Computed values

| formula | symmetry | theory | density of states within about 0.2 eV of the Fermi level [states/eV per atom] |
|---|---|---|---|
| tin germanide Sn2Ge3 | Cm, #8 | r²SCAN+rVV10 | 0.023 |